Calculated properties

r²SCAN+rVV10 with HSE06 band edges predicts that a Rh dopant on a Cd site in ordered Mg0.75Cd0.25Te (P-43m) (an ordered alloy) (remark: a charge may not be stable) has a most positive stable charge state of 2 e.